How well do first-principles methods describe SrMgB2O5 (P21/c)?

### Density
| source | value | notes |
|---|---|---|
| r2SCAN | 3.5 g/cm³ | calculated |
| measured | 3.499 g/cm³ | calculated from X-ray cell, X-ray diffraction |